Calculated properties

| Formula | Space group | Case | Theory | Result |
|---|---|---|---|---|
| Zn4CdSe4Te | No. 160 | biaxial ε∥ = -1%, (0001) plane | r²SCAN | strain-induced change in total energy 1.830 meV/atom; mean in-plane stress (negative in compression) -1.116 GPa |
| SbGa3Se4Te2 | No. 8 | uniaxial ε_[100] = +1.6%, ε⊥ = 0 | PBEsol | strain-induced change in total energy 1.049 meV/atom; stress along the uniaxial loading direction (positive for tension) 0.818 GPa |
| SnMg2O4 | No. 12 | uniaxially strained by -0.75% along [100] | PET-OMat-S (machine-learned potential) | strain-induced change in total energy 0.316 meV/atom; stress along the uniaxial loading direction (positive for tension) -1.133 GPa |
| CdPb6S7 | No. 139 | biaxial ε∥ = +1%, (001) plane | PET-OMAD-S (machine-learned potential) | strain-induced change in total energy 2.037 meV/atom; mean in-plane stress (negative in compression) 1.272 GPa |
| Li7Pt | No. 225 | biaxial ε∥ = +3%, (001) plane | PBEsol | strain-induced change in total energy 0.931 meV/atom; mean in-plane stress (negative in compression) 0.383 GPa |
| Hg2Zn2SSe3 | No. 156 | biaxial ε∥ = +0.8%, (0001) plane | Stillinger-Weber (force field) | strain-induced change in total energy 1.111 meV/atom; mean in-plane stress (negative in compression) 0.919 GPa |
| ScCs2I5 | No. 123 | uniaxially strained by -1.5% along [001] | MS-PBEl | strain-induced change in total energy 1.075 meV/atom; stress along the uniaxial loading direction (positive for tension) -0.387 GPa |
| LiTlTiF6 | P312 | +3% biaxial strain in the (0001) plane, other dimensions held | r²SCAN | strain-induced change in total energy 4.760 meV/atom; mean in-plane stress (negative in compression) 2.104 GPa |
| Tl2SnCl6 | Fm-3m | +1.5% biaxial strain in the (001) plane | MS2 | strain-induced change in total energy 0.758 meV/atom; mean in-plane stress (negative in compression) 0.325 GPa |
| VTlF8 | No. 38 | uniaxially strained by +1% along [001] | PBEsol | strain-induced change in total energy 0.031 meV/atom; stress along the uniaxial loading direction (positive for tension) 0.256 GPa |
| D019 V3Sn | P63/mmc | -1% biaxial strain in the (0001) plane | PET-MAD-S 1.6 (machine-learned potential) | strain-induced change in total energy 2.186 meV/atom; mean in-plane stress (negative in compression) -2.323 GPa |
| NiCo6Ti5 | No. 71 | +0.75% shear deformation between [010] and [100] | MACE-MPA-0 (machine-learned potential) | strain-induced change in total energy 0.167 meV/atom; stress in shear 0.562 GPa |